First-principles data

* Nd₂Tl intermetallic (P6₃/mmc, hexagonal): r²SCAN reflectivity for light of wavelength 450 nm 43 %, reflectivity for light of wavelength 550 nm 50 %, reflectivity for light of wavelength 633 nm 49 %, reflectivity for light of wavelength 650 nm 49 %
* RhPt₂Zn₈ intermetallic (Immm, orthorhombic): r²SCAN reflectivity for light of wavelength 450 nm 47 %, reflectivity for light of wavelength 550 nm 55 %, reflectivity for light of wavelength 633 nm 59 %, reflectivity for light of wavelength 650 nm 61 %
* Mg₂RhHg₂ intermetallic (I4/mmm, tetragonal): r²SCAN reflectivity for light of wavelength 450 nm 63 %, reflectivity for light of wavelength 550 nm 68 %, reflectivity for light of wavelength 633 nm 69 %, reflectivity for light of wavelength 650 nm 71 %
* Y₃Al₄ intermetallic (Immm, orthorhombic): r²SCAN reflectivity for light of wavelength 450 nm 45 %, reflectivity for light of wavelength 550 nm 48 %, reflectivity for light of wavelength 633 nm 52 %, reflectivity for light of wavelength 650 nm 53 %
* VIrPtZn intermetallic (P4mm, tetragonal): r²SCAN reflectivity for light of wavelength 450 nm 58 %, reflectivity for light of wavelength 550 nm 60 %, reflectivity for light of wavelength 633 nm 63 %, reflectivity for light of wavelength 650 nm 63 %
* strontium iridium palladium antimonide Sr₂IrPd₃Sb₄ (P4̄m2, tetragonal): r²SCAN reflectivity for light of wavelength 450 nm 34 %, reflectivity for light of wavelength 550 nm 43 %, reflectivity for light of wavelength 633 nm 54 %, reflectivity for light of wavelength 650 nm 57 %
* Ta₃V₈Mo intermetallic (P3m1, trigonal): r²SCAN reflectivity for light of wavelength 450 nm 62 %, reflectivity for light of wavelength 550 nm 63 %, reflectivity for light of wavelength 633 nm 62 %, reflectivity for light of wavelength 650 nm 62 %
* LaIn₃Bi₂ intermetallic (C2/c, monoclinic): r2SCAN+rVV10 reflectivity for light of wavelength 450 nm 64 %, reflectivity for light of wavelength 550 nm 68 %, reflectivity for light of wavelength 633 nm 71 %, reflectivity for light of wavelength 650 nm 71 %
* rhodium platinum antimonide Rh₂PtSb (Immm, orthorhombic): r²SCAN reflectivity for light of wavelength 450 nm 58 %, reflectivity for light of wavelength 550 nm 60 %, reflectivity for light of wavelength 633 nm 62 %, reflectivity for light of wavelength 650 nm 62 %
* GeRu₃Sc₃Si₂ (P6̄2m, hexagonal): r²SCAN reflectivity for light of wavelength 450 nm 50 %, reflectivity for light of wavelength 550 nm 46 %, reflectivity for light of wavelength 633 nm 55 %, reflectivity for light of wavelength 650 nm 57 %
* Ba2PdPt4Sb3 (P-4m2): r²SCAN reflectivity for light of wavelength 450 nm 44 %, reflectivity for light of wavelength 550 nm 51 %, reflectivity for light of wavelength 633 nm 46 %, reflectivity for light of wavelength 650 nm 46 %
* Ti2WB6 (P6/mmm): r²SCAN reflectivity for light of wavelength 450 nm 46 %, reflectivity for light of wavelength 550 nm 57 %, reflectivity for light of wavelength 633 nm 62 %, reflectivity for light of wavelength 650 nm 62 %
* Zn3Al5 (P-1): r²SCAN reflectivity for light of wavelength 450 nm 89 %, reflectivity for light of wavelength 550 nm 88 %, reflectivity for light of wavelength 633 nm 88 %, reflectivity for light of wavelength 650 nm 88 %
* Ca₄Au₉Al₁₃ intermetallic (P6̄m2, hexagonal): r²SCAN reflectivity for light of wavelength 450 nm 48 %, reflectivity for light of wavelength 550 nm 54 %, reflectivity for light of wavelength 633 nm 70 %, reflectivity for light of wavelength 650 nm 71 %
* Hg2TeSe (R3m): r2SCAN+rVV10 reflectivity for light of wavelength 450 nm 31 %, reflectivity for light of wavelength 550 nm 36 %, reflectivity for light of wavelength 633 nm 38 %, reflectivity for light of wavelength 650 nm 38 %
* scandium copper telluride Sc₅Cu₂Te (I4/mcm, tetragonal): r²SCAN reflectivity for light of wavelength 450 nm 37 %, reflectivity for light of wavelength 550 nm 49 %, reflectivity for light of wavelength 633 nm 51 %, reflectivity for light of wavelength 650 nm 50 %